Simulation summary

Q: What does r2SCAN give for Mn2Fe5Ni7 [P4/mmm] (remark: doubtful: it relaxed to a cell whose proportions differ from the given one's by over 8%)?
A: The density of states within about 0.4 eV of the Fermi energy is 0.642 states/eV per atom, the near-EF spin polarization is -54.94 % and the maximum atom-resolved spin moment is 3.670 μB.